Simulation summary

compound & space group & case & functional & remark & result \\
\hline
KBeSb & P6_3mc, hexagonal & - & PET-OMat-S (machine-learned potential) & - & cell volume per atom 31 Å³ per atom \\
Ba3SnTi2O9 & P4/mmm, tetragonal & P = 16 GPa & PBEsol & - & calculated electronic band gap 1.9 eV \\
NiCuIn2 & P2/m, monoclinic & in the NiAuIn2 lattice & LDA & - & calculated electronic band gap 0.0 eV \\
Ba3SnS4 & Pm-3m & - & PBE & - & cell volume per atom 31 Å³ per atom \\
TaNb5N6 & P-6m2 & at 10 GPa & PBE & - & density of states N(E) averaged over approximately E_F ± 0.4 eV 0.200 states/eV per atom \\
NbMoS3Se & - & sheet, +1% biaxial strain in its plane & PBEsol & - & density of states N(E) averaged over approximately E_F ± 0.2 eV 0.542 states/eV per atom; ΔE vs. the undeformed cell 2.463 meV/atom; mean in-plane 2D stress (positive = tensile) 1.404 N/m \\
CuCo7 & P4/mmm & - & EAM (force field) & without LO-TO splitting & maximum zone-center phonon frequency (no LO-TO splitting) 313 cm^-1 \\
CdZnS2 & P3m1 & +2.4% biaxial strain in the (0001) plane, other dimensions held & PBEsol & - & ΔE vs. the undeformed cell 11.00 meV/atom; average in-plane normal stress (+ tensile, − compressive) 3.123 GPa \\
Na2CoV3O8 & R3c, rhombohedral & - & r²SCAN & - & highest spin moment of any atom 2.630 Bohr magnetons \\
InS & P63/mmc & on the lattice of InSe & PBE+D3(BJ) & - & incompressibility 11 GPa \\
Ni2Cu5 & C2/m, monoclinic & +1.2% (001) biaxial strain & PBEsol & - & density of states N(E) averaged over approximately E_F ± 0.2 eV 0.528 states/eV per atom; ΔE vs. the undeformed cell 2.194 meV/atom; average in-plane normal stress (+ tensile, − compressive) 2.567 GPa \\
Y2GaAs3 & P-6m2 & - & PBEsol & - & formation enthalpy -0.9 eV per atom \\